When rhenium at the zinc position in ordered ZnSe0.25S0.75 in No. 215 (an ordered alloy) is calculated with DD-RSH-CAM, the closest rhenium–sulfur distance, charge state +3 is 2.22 Å, the Re off-site displacement, q = +3 is 0.03 Å, the closest rhenium–sulfur distance, charge state +2 is 2.25 Å, the Re off-site displacement, q = +2 is 0.04 Å, the closest rhenium–sulfur distance, charge state +1 is 2.28 Å and the Re off-site displacement, q = +1 is 0.02 Å.
When rhenium at the zinc position in zinc-blende ZnS in No. 216 is calculated with r2SCAN (remark: this charge state isn't settled), the closest rhenium–sulfur distance, charge state -1 is 2.33 Å and the Re off-site displacement, q = -1 is 0.08 Å.